Computed values

Al₆As₃PSb₂ [Pm], P_As× (site 1 of 3), 24-atom supercell, referenced to the pure elements by DFT (LDA) (remark: doubtful: it includes the strain energy of another functional's geometry) -> formation enthalpy -0.15 eV
Ge₂SSb₄Te₇ [Cm], V_Te× (site 4 of 7), 42-atom supercell, referenced to the pure elements by r2SCAN+rVV10 -> formation enthalpy 1.62 eV
Au₅Ca₆Cu [C2/m], Cu_Au× (site 3 of 3), 36-atom supercell, referenced to the pure elements by r2SCAN+SOC (remark: doubtful: it includes the strain energy of another functional's geometry) -> formation enthalpy 1.62 eV
BiSc₄Se₃ [Pmmm], Bi_Se× (site 1 of 2), 32-atom supercell, referenced to the pure elements by DFT-r2SCAN -> formation enthalpy 2.34 eV